Q: What does r2SCAN+rVV10 give for Mg$_2$CdZn$_2$Se$_5$ in #44?
A: The gap slope with pressure is 56.0 meV/GPa, the calculated gap slope with log volume is -3.22 eV, the calculated least direct gap slope with log volume is -3.28 eV and the hydrostatic bulk modulus is 57.5 GPa.

Task: estimate the DFT (r2SCAN) result for TiVRuSn in #216.
Answer: site moments (Ti) 0.13 μB, site moments (V) 2.37 μB and site moments (Ru) 0.10 μB

Task: estimate the r2SCAN+U result for CuAs$_2$O$_6$ in #12.
Answer: mean field temperature 27 K, Curie Weiss temperature -29 K, magnon bandwidth 14 meV, fastest magnon speed 13 km/s and slowest magnon speed 0.54 km/s

Q: What does hybrid DFT (HSE06) give for Rb$_2$AuBr$_7$ in #139?
A: The calculated band gap is 1.81 eV.